crystal & case & theory & remark & result \\
\hline
w-AlN & defect pair of a substitutional zirconium impurity at the aluminum site and a substitutional zinc impurity at the aluminum site, charge +1, spin 1/2, about Cs symmetry, nucleus: Al with 4 N at 1.87 to 1.90 Å, 1.9 Å from the atom with the most spin, mean of 2 alike & HSE06 & the isotropic part lacks core polarization & isotropic ²⁷Al hyperfine coupling a -24.1 MHz; axial ²⁷Al hyperfine coupling b (A∥ = a + 2b) 1.00 MHz \\
diffusion of the pair of substitutional Sn and a vacancy on Al sites along the Σ5 (310)[001] symmetric tilt grain boundary in θ-CuAl2 & - & RPBE & not checked against measurements & migration barrier (along [001]) 1.15 eV; migration barrier (along [1-30]) 1.77 eV; migration barrier in the easiest direction minus the bulk's 0.41 eV; migration barrier in the easiest direction minus the bulk's, plus the segregation energy -0.56 eV \\
Si dangling bond (backed by one Ge, one O and one Si) with B in place of the Si near the interface of SiO2 on Si0.5Ge0.5(001) strained to Si & 0.7 Å into the Si0.5Ge0.5 from interface 2 & HSE06 & one site in one model; shallow levels aren't counted & stable charge across the gap of Si0.5Ge0.5 0.00 e \\
reaction ZrCp2Cl2* + AlH2* → ZrCp2Cl* + AlH2Cl* on Al-terminated D023-ZrAl3(110) & - & RPBE//rev-vdW-DF2 & the path may rise further; only an estimate, as no saddle converged & activation barrier from the separately adsorbed reactants 0.26 eV \\
vitreous Zr$_{2}$Al$_{2}$O$_{7}$ & one H2 molecule, at one cell's bottleneck, in a ring of 3 Al, 2 Zr and 5 O atoms, centred 1.17 Å from the nearest atom of the undisturbed glass, closest contact H to O 1.74 Å, at the transition state & r²SCAN+rVV10 & a learned potential made the glass; bonds of the glass change; for the intact gas, which may also react with the glass; a lower path may be missing & harmonic wavenumber of the guest with the glass held still (highest mode) 4070 cm-1; harmonic wavenumber of the guest with the glass held still (2nd highest mode) 1340 cm-1; harmonic wavenumber of the guest with the glass held still (3rd highest mode) 1060 cm-1; harmonic wavenumber of the guest with the glass held still (4th highest mode) 750 cm-1; harmonic wavenumber of the guest with the glass held still (5th highest mode) 500 cm-1 \\
a-InGaZnO (In:Ga:Zn = 2:1:3) & Zn atom (bonded to 5 O; 3.80 Å from the defect) at an O vacancy holding one H (charge -1; as H on metal; the missing O was bonded to 2 In and 2 Zn; nearest metals Zn at 1.5 Å, In at 1.7 Å, Zn at 2.1 Å, In at 2.5 Å and In at 3.5 Å) & r2SCAN & not checked against measurements; a learned potential made the glass; it may ionize in a larger cell; metals trap two of the electrons, and in HSE06 such forms are almost never as stable as charge +1; without the cell's charged background, about 0.2 eV higher per unit of positive charge; with the core hole its sign may differ & initial-state Zn 1s binding-energy shift (relative to its element's mean in the defect-free film) 0.22 eV; initial-state Zn 1s binding-energy shift (relative to the same atom without the defect) 0.12 eV \\
reaction Hf(MeCp)(CH3)* → Hf(CH3)* + (MeCp)* on Si-terminated HfSi(210) (axes b < c < a) & - & r²SCAN+rVV10//rev-vdW-DF2 & this method puts whole depositions too far uphill & reaction energy (each species adsorbed separately) 1.71 eV \\
Sc in place of Zr at the 180° domain wall on (010) in polar orthorhombic (Pca21) ZrO2 & with the tetragonal pattern reversed and the polar layers in register, which is locally Pbca, charge -1, defect at (0, 0, 0) of the non-polar parent's cell, one defect per 54 Å² of wall, wall moving with oxygen crossing the cation plane & HSE06 on r²SCAN+rVV10 geometries & not checked against measurements & barrier for the same area of wall without the defect 0.768 eV \\
amorphous In-Zn oxide (In:Zn = 2:1) & In atom (bonded to 4 O; to 5 O without the defect; 2.31 Å from the defect) at an O vacancy (charge +2; the missing O was bonded to 3 In and 1 Zn; nearest metals In at 2.3 Å, In at 2.3 Å, In at 2.6 Å, Zn at 2.7 Å and In at 3.3 Å) & r2SCAN & such values missed their lab check, which had only other elements; a learned potential made the glass; includes a lasting rearrangement of the glass & quadrupole coupling C_Q of ¹¹⁵In 219 MHz; field-gradient asymmetry η 0.35 \\
HfO2/SiO2 on Si0.75Ge0.25(001) strained to Si & O atom (bonded to 2 Si at 1.61 to 1.63 Å with an angle of 159°; 2.3 Å from the defect's centre; 0.1 Å into the Si0.75Ge0.25 from the Si0.75Ge0.25/SiO2 interface at the channel's lower face) at a Si dangling bond (backed by two Ge and one O) with added S (charge 0; spin moment 1 μB; 0.8 Å into the amorphous SiO2 from the Si0.75Ge0.25/SiO2 interface at the channel's lower face) in a stack & HSE06 & one small model of the interface; the alloy is an ordered stand-in & intrinsic-atomic-orbital (IAO) charge of O (ground state) -0.91 e \\
rock salt Al0.75Sc0.25N with Be on 2.08% of the cation sites and O on 2.08% of the anion sites & stress-free, one quasi-random Al35Sc12BeN47O cell & PBEsol & not checked against measurements & lattice constant a 4.170 Å \\
amorphous SiOCN with 11 at.% H (Si$_{40}$O$_{40}$N$_{18}$C$_{10}$H$_{14}$ model) & reaction Si-C + HBr → Si-Br + H-C of one molecule with one Si-C bond, at one 1.88 Å bond picked as typical, with the attacked Si bonded to 2 O, 1 N and 1 C, and the leaving C to 2 H and 2 Si at angles of 106°, 106° and 129° to the bond & r²SCAN+rVV10 & the glass is a bond-switching model & zero-point correction to the energy of the molecule beside the bond before it reacts (relative to the free gas and the empty glass) 0.04 eV; zero-point correction to the reaction energy (from the free gas and the empty glass) 0.19 eV \\
antipolar orthorhombic (Pbca) ZrO2 with La on 6.25% of the cation sites and compensating vacancies on 1.56% of the O sites & clamped to the polar phase's (111) plane at -1% biaxial strain, in its own lowest orientation, one quasi-random Zr30La2O63 cell & r2SCAN & not checked against measurements & shortest edge of the pseudocubic cell 5.058 Å; middle edge of the pseudocubic cell 5.121 Å; longest edge of the pseudocubic cell 5.284 Å \\
P-decorated Σ7(321)/[-111] STGB in fcc-Ir & substituting for Ir, 1.21 solute atoms per nm² & r2SCAN & - & shortest P-Ir distance 2.33 Å; Bader charge of the P solute 0.24 e; expansion normal to the boundary, relative to the clean one 0.01 Å \\
nitrided SiO$_{2}$/Si(110) & N dangling bond (backed by two Si) with O in place of the N (charge 0; 0.1 Å into the amorphous SiO2 from the interface; nearest its centre are O at 0.0 Å, Si at 1.6 Å and Si at 1.6 Å) in a stack & PBEsol on HSE06 geometries & atoms' shifts narrowly missed their lab check; one small model of the interface & initial-state Si 2p binding-energy shift caused by the defect (one atom 1.6 Å from the defect's centre, the lower in value of 2 sorts there) 0.24 eV; initial-state Si 2p binding-energy shift caused by the defect (one atom 1.6 Å from the defect's centre, the higher in value of 2 sorts there) 0.40 eV; initial-state O 1s binding-energy shift caused by the defect (one atom 2.5 Å from the defect's centre) 0.05 eV; initial-state O 1s binding-energy shift caused by the defect (one atom 2.6 Å from the defect's centre) 0.06 eV; initial-state N 1s binding-energy shift caused by the defect (one atom 2.9 Å from the defect's centre) 0.06 eV; initial-state O 1s binding-energy shift caused by the defect (one atom 3.1 Å from the defect's centre) -0.36 eV \\
unsupported 6-cation-layer Hf$_{0.5}$Zr$_{0.5}$O$_{2}$ (-111) slab cleaved from the monoclinic P21/c phase & Hf and Zr in alternate planes, bare, doped with 1 N for O and 1 F for O per 44 Å² cell, dopants in the second cation layer & one-shot HSE06 on r²SCAN+rVV10 orbitals and geometries & not checked against measurements & solution energy (taking up HF and NH3 and giving off H2O) 1.443 eV per N \\